{"formula": "tetragonal ordered Mg0.2Hg0.4Zn0.4Te", "sg": "I-4m2", "case": "(100) surface, 8.9 Å slab", "xc": "HSEsol", "theoretical E_gap [eV]": 1.71}